DFT results

tungsten disilicide [I4/mmm, no. 139], boron displaced off-center from the tungsten lattice site by r2SCAN (remark: not checked against measurements; only metastable, as the same atoms are lower as a pair) -> relative formation energy of B (most stable site = 0) under extreme Si-rich conditions, at which a native defect forms at no energy cost 0.47 eV
amorphous InZnO_x (In/Zn = 2/1), In atom (bonded to 5 O at 2.04 to 2.26 Å), defect-free, quenched sample 5 by r2SCAN with semicore states (remark: such values missed their lab check, which had only other elements; a learned potential made the glass) -> C_Q(¹¹⁵In) 130 MHz
beta-Si3N4 [P63/m], Al on Si's site next to a vacancy of N, on the N site with 3 Si neighbours at a mean 1.73 Å, net spin 1 μB at charge +1 and 0 μB at charge 0 by HSE06 (remark: one charge is never the lowest (negative U); such values missed their lab check) -> 1D effective phonon energy ħΩ, charge +1, +1/0 CCD 32 meV, lattice relaxation energy in charge state 0, starting from the relaxed structure of charge state +1 1.66 eV, S_HR in charge state 0, from the geometry of charge state +1 36, 1D effective phonon energy ħΩ, charge 0, +1/0 CCD 42 meV, FWHM at 0 K of the luminescence from electron capture by a centre of charge +1 0.66 eV
alpha-gallium nitride, As_N–Mn_Ga, charge 0, spin 2, about C3v symmetry, nucleus: Ga with 4 N at 1.92 to 1.99 Å, 2.8 Å from the atom with the most spin, mean of 3 alike by PBEsol on HSE06 geometries (remark: the isotropic part lacks core polarization) -> ⁶⁹Ga isotropic hyperfine coupling 8.04 MHz, dipolar hyperfine coupling T(⁶⁹Ga) (A∥ = A_iso + 2T) 0.66 MHz
reaction Ni(Cp)* → Ni(cyclo[CCHCHCHCH])* + H* on Al-terminated NiAl(100) by RPBE//rev-vdW-DF2 (remark: this method puts whole depositions too far uphill) -> reaction energy for separately adsorbed reactants and products 0.47 eV
amorphous InZnO_x (In/Zn = 1/3), O atom (of a hydroxyl; neighbours Zn at 2.04 Å (which has 4 O), Zn at 2.07 Å (4 O), In at 2.31 Å (6 O); H at 1.005 Å; 1.01 Å from the defect) at interstitial H (charge +1; as a hydroxyl; nearest metals Zn at 2.2 Å, Zn at 2.5 Å, In at 2.7 Å, In at 2.8 Å and Zn at 2.8 Å) by r2SCAN (remark: such values missed their lab check; a learned potential made the glass; the sign means little, as η is near 1) -> electric quadrupole coupling constant C_Q of the O-17 nucleus -3.41 MHz, quadrupole asymmetry parameter η 0.92
(111) face of bare platinum, ordered monolayer of the amine C10H6F17N (R-NH2 → RNH2*, R = 1H,1H,2H,2H-perfluorodecyl) by optB88-vdW on rev-vdW-DF2 geometries (remark: this kind of calculation missed its lab check) -> SAM packing density with the lowest energy per adsorbate (2.5 vs 3 vs 3.75) 2.50 molecules/nm²
rutile titanium dioxide [P4_2/mnm, no. 136], point defect Pd_Ti, charge -1, spin 1/2, about D2h symmetry, nucleus: Ti with 6 O at 1.88 to 2.01 Å, 2.91 Å from the atom with the most spin, mean of 2 alike by DD-PBE0 on HSE06 geometries (remark: not checked against measurements) -> ⁴⁷Ti QCC 20.9 MHz
TaCl4I + HI → TaCl3I2 + HCl (gas-phase protonolysis) by ωB97M-V//ωB97X-D3(BJ) -> quantum tunnelling correction factor at 100 °C from the Eckart model for the highest transition state 1.3, quantum tunnelling correction factor at 200 °C from the Eckart model for the highest transition state 1.2, quantum tunnelling correction factor at 300 °C from the Eckart model for the highest transition state 1.1, quantum tunnelling correction factor at 400 °C from the Eckart model for the highest transition state 1.1
Zn2SnO4 (P4122) with Ga on 3.12% of the Zn sites (7.7×10²⁰ cm⁻³), periodic array of neutral dopants, site beside 6 O, at the undoped r2SCAN lattice, site symmetry 2, no spin-orbit coupling by r2SCAN (remark: not checked against measurements; another form is close in energy, and other methods may prefer it) -> Fermi level position above the CBM (pristine host, same electron density, compensating jellium) 0.969 eV
a-In–Ga–Zn–O with cation ratio In:Ga:Zn = 1:1:2, O atom (neighbours Ga at 1.85 Å (which has 4 O), Ga at 1.87 Å (4 O), Zn at 1.90 Å (4 O)), defect-free, quenched sample 7, 1 eV broadening, energy scale calibrated to ZnO's measured peak by r2SCAN with a full core hole (remark: such values missed their lab check; a learned potential made the glass) -> oxygen K-edge photoabsorption onset (defined by σ reaching 0.25 Mb) 532.58 eV, E_centroid (O K-edge XAS, 528–548 eV) 538.57 eV, E_peak (O K-edge XAS, peak 1 of 2) 535.4 eV, hν at the 2nd of 2 O K-edge absorption maxima 546.0 eV
B in-diffusion at MnP-type RhSi(011) terminated by Si, axes b < a < c, 1.3 B atoms/nm², from its most stable site on the surface to that up to 2.15 Å deep by rev-vdW-DF2 + harmonic transition-state theory (remark: not checked against measurements) -> base-10 logarithm of the rate constant in s⁻¹ at 200 °C 5.5, base-10 logarithm of the rate constant in s⁻¹ at 300 °C 6.7, base-10 logarithm of the rate constant in s⁻¹ at 400 °C 7.6